N on O's site in amorphous In2O3, at an O site originally bonded to In at 2.15 Å, In at 2.17 Å, In at 2.20 Å, In at 2.33 Å by HSE06 (remark: a learned potential made the glass; not checked against measurements, and a related check on crystals missed; a single hole may be bound too weakly; one site in one model) => effective correlation energy U_eff 0.11 eV
N dopant at the O site of amorphous In-Zn-O with cation ratio In:Zn = 5:1, O site, originally CN = 3 with r(O–In) = 2.04, 2.11, 2.15 Å by HSE06 (relaxed in HSE06) (remark: a learned potential made the glass; not checked against measurements, and a related check on crystals missed; one site in one model) => effective correlation energy U_eff 0.61 eV
O_i in amorphous InGaZnO4 generated with a cooling rate of 270 K/ps, at a site where it rests at charge 0 as a peroxide ion, with O bonded to Ga at 2.10 Å, In at 2.19 Å, Ga at 2.28 Å, and O bonded to In at 2.22 Å, In at 2.24 Å by r2SCAN (remark: a learned potential made the glass; not checked against measurements, and a related check on crystals missed; a single hole may be bound too weakly; one site in one model; includes a lasting rearrangement of the glass) => effective correlation energy U_eff 0.15 eV
N dopant at the O site of amorphous In-Ga-O with cation ratio In:Ga = 1:2, O site originally coordinated by two Ga at 1.94 and 1.97 Å and one In at 2.19 Å by HSE06 (relaxed in HSE06) (remark: a learned potential made the glass; not checked against measurements, and a related check on crystals missed; one site in one model) => effective correlation energy U_eff 0.37 eV
N on O's site in amorphous Ga-Zn oxide (Ga:Zn = 1:5), at an O site originally bonded to Ga at 1.80 Å, Ga at 1.82 Å, Zn at 1.96 Å by HSE06 (relaxed in HSE06) (remark: a learned potential made the glass; not checked against measurements, and a related check on crystals missed; one site in one model; includes a lasting rearrangement of the glass) => effective correlation energy U_eff 0.98 eV
C interstitial near the SiO2/4H-SiC(11-20) interface, amorphous SiO2 side of interface 1, depth 0.9 Å, bound to 1 C and 2 Si in the +2 charge state, 1 C and 2 Si in the -2 state by r2SCAN (remark: one site in one model; includes a wider rearrangement of the stack; the defect moves or rebonds away from this site; the same calculation in HSE06 missed its lab check) => U_eff (q = 0) 1.22 eV
O vacancy near the amorphous HfO2/amorphous InGaZnO4 interface, d = 2.4 Å from interface 1 into a-InGaZnO4, first shell 1 Ga / 2 In / 1 Zn by r2SCAN (remark: one site in one model; includes a wider rearrangement of the stack; not converged with the cell's size; a lower structure may be missing; the same calculation in HSE06 missed its lab check) => U_eff (q = +1) -1.01 eV
N_O in a-Ga2O3, 4-fold O site, pre-defect Ga–O distances 1.86/1.94/2.05/2.08 Å by DD-PBE0 (remark: a learned potential made the glass; not checked against measurements, and a related check on crystals missed; a single hole may be bound too weakly; one site in one model) => effective correlation energy U_eff -0.48 eV